Computed values

[rev-vdW-DF2] PtO(acac) adsorbed on the Pt(111) surface, acac: acetylacetonate: shortest Pt_ads–Pt_surf distance = 2.60 Å, shortest C–Pt bond length between adsorbate and surface = 2.19 Å, shortest O–Pt bond length between adsorbate and surface = 1.96 Å, longest C-C bond length in the adsorbate = 1.50 Å, maximum Pt-O bond length within the adsorbate = 2.21 Å, maximum C-O bond length within the adsorbate = 1.27 Å